1. sodium palladium plutonium sulfide NaPdPu2S4 in Cmcm, #63: r²SCAN sizes of spin moments (with spin-orbit coupling, Pd) 0.15 μB, sizes of spin moments (with spin-orbit coupling, Pu) 4.35 μB, sizes of spin moments (with spin-orbit coupling, S) 0.09 μB, net spin moment (with spin-orbit coupling) 8.96 μB per formula unit
2. Ca4SiP in I41/amd: r²SCAN interband ε2 (3 eV) 8.3, interband ε2 (5 eV) 8.2